Calculated properties

| crystal | space group | theory | remark | ΔEf [eV per atom] | lab value |
|---|---|---|---|---|---|
| YAlO3 | Pnma, no. 62 | optB88-vdW | doubtful: it includes the strain energy of another functional's geometry | -3.69 | formation enthalpy = -1813.4 kJ/mol (perovskite, 298 K) |
| ordered GeS0.5Se1.5 | P-1, no. 2 | PET-MAD-S 1.6 (machine-learned potential) | doubtful: it includes the strain energy of another functional's geometry | -0.18 | - |